Ge4SeS3 (P-1), Sb on Se's site, an ordered alloy, with the pure elements as reservoirs by rev-vdW-DF2 with HSE06 band edges (remark: not checked against measurements) -> formation energy (EF = Eg/2) 1.43 eV, equilibrium charge state for a mid-gap Fermi level -1 e
MgZn7Se8 (F-43m), interstitial Fe, an ordered alloy, with the pure elements as reservoirs by HSE06 (remark: a lower state may be missing; a hybrid suits this metal reservoir poorly; not checked against measurements) -> formation energy (EF = Eg/2) 1.56 eV, equilibrium charge state for a mid-gap Fermi level 2 e, energy of formation for net charge +2 with the electron chemical potential at the VBM -0.94 eV, energy of formation for net charge +1 with the electron chemical potential at the VBM 0.35 eV
cubic ordered Mg0.75Cd0.25Te (P-43m), N at an interstitial site, an ordered alloy, with the pure elements as reservoirs by HSE06 (remark: a lower state may be missing; not checked against measurements) -> formation energy (EF = Eg/2) 3.10 eV, equilibrium charge state for a mid-gap Fermi level -1 e, energy of formation for net charge +2 with the electron chemical potential at the VBM 2.40 eV, energy of formation for net charge +1 with the electron chemical potential at the VBM 2.54 eV, energy of formation for net charge 0 with the electron chemical potential at the VBM 3.18 eV, energy of formation for net charge -1 with the electron chemical potential at the VBM 4.48 eV
rhombohedral BaTiO3 (R3m), K on Ti's site, with the pure elements as reservoirs by HSE06 (remark: a hybrid suits this metal reservoir poorly; not checked against measurements) -> formation energy (EF = Eg/2) 8.77 eV, equilibrium charge state for a mid-gap Fermi level -3 e, energy of formation for net charge -1 with the electron chemical potential at the VBM 12.12 eV, energy of formation for net charge -3 with the electron chemical potential at the VBM 15.01 eV
rhombohedral Bi2Se3 (R-3m), Pd on Bi's site, with the pure elements as reservoirs by r²SCAN+rVV10 with HSE06 band edges (remark: not checked against measurements) -> formation energy (EF = Eg/2) 1.42 eV, equilibrium charge state for a mid-gap Fermi level 0.00 e
luzonite Ga0.75Al0.25As (P-43m), Se substituting for As, an ordered alloy, with the pure elements as reservoirs by r²SCAN with HSE06 band edges (remark: not checked against measurements) -> formation energy (EF = Eg/2) -0.14 eV, equilibrium charge state for a mid-gap Fermi level 1 e
tetragonal ordered Mg0.5Zn0.5Se (P-4m2), Re substituting for Mg, an ordered alloy, with the pure elements as reservoirs by HSE06 (remark: a hybrid suits this metal reservoir poorly; not checked against measurements) -> formation energy (EF = Eg/2) 5.29 eV, equilibrium charge state for a mid-gap Fermi level 1 e, energy of formation for net charge +3 with the electron chemical potential at the VBM 2.79 eV, energy of formation for net charge +2 with the electron chemical potential at the VBM 2.94 eV, energy of formation for net charge +1 with the electron chemical potential at the VBM 3.81 eV, energy of formation for net charge 0 with the electron chemical potential at the VBM 5.50 eV
InAl3As4 (P-43m), vanadium (V, which isn't a vacancy) on Al's site, an ordered alloy, with the pure elements as reservoirs by HSE06 (remark: a hybrid suits this metal reservoir poorly; not checked against measurements) -> formation energy (EF = Eg/2) 0.57 eV, equilibrium charge state for a mid-gap Fermi level 0.00 e, energy of formation for net charge 0 with the electron chemical potential at the VBM 0.57 eV, energy of formation for net charge -1 with the electron chemical potential at the VBM 2.00 eV